Calculated properties

With HSE06 hybrid DFT, we obtain for cubic ordered CaMg₀.₇₅Cd₀.₂₅ (#229) an electronic density of states near the Fermi level (within about 0.4 eV) of 0.676 states/eV per atom.
With r2SCAN meta-GGA, we obtain for tetragonal MgCa₂Ba (#99) an electronic density of states near the Fermi level (within about 0.4 eV) of 1.052 states/eV per atom, a modulus of rigidity (Hill average) of 6.93 GPa, a Hill-averaged Young's modulus of 18.23 GPa, an elastic modulus C11 of 23.71 GPa, an elastic modulus C12 of 10.30 GPa and an elastic modulus C13 of 15.75 GPa.
With r2SCAN meta-GGA, we obtain for tetragonal Al₅Cu (#123) an electronic density of states near the Fermi level (within about 0.4 eV) of 0.345 states/eV per atom.
With SCAN, we obtain for α-zirconium monosilicide an electronic density of states near the Fermi level (within about 0.4 eV) of 0.291 states/eV per atom.